At the HSE06+SOC level, hole transport in B3 MgS shows a max. power factor/τ (T = 300 K) of 28 ×10¹⁰ W/(m K² s), a max. power factor/τ (T = 600 K) of 72 ×10¹⁰ W/(m K² s) and a max. power factor/τ (T = 900 K) of 110 ×10¹⁰ W/(m K² s).
At the HSE06+SOC level, free carriers (electrons) in orthorhombic Ag₂GeTeS₂ [No. 44] shows a (PF/τ)_max (300 K, abs(S) ≥ 100 μV/K) of 9.1 ×10¹⁰ W/(m K² s).
At the r²SCAN+SOC level, free carriers (electrons) in orthorhombic Cu₂HgSiS₄ [No. 31] (remark: The undoped crystal's own electrons and holes change the coefficient by 10 μV/K or more up to 10¹⁸ per cm³ at 900 K, and the second set's often at heavier doping and lower temperature too. Those values hang on the gap, and on giving electrons and holes the same relaxation time. r2SCAN usually makes a gap too narrow. HSE06 gives these bands a gap of 1.64 eV) shows a (PF/τ)_max (300 K, abs(S) ≥ 100 μV/K) of 1.8 ×10¹⁰ W/(m K² s) and a (PF/τ)_max (600 K, abs(S) ≥ 100 μV/K) of 5.2 ×10¹⁰ W/(m K² s).
According to r²SCAN+SOC, free carriers (electrons) in monoclinic Ag₂SeF₆ [No. 12] has a (PF/τ)_max (300 K, abs(S) ≥ 100 μV/K) of 15 ×10¹⁰ W/(m K² s).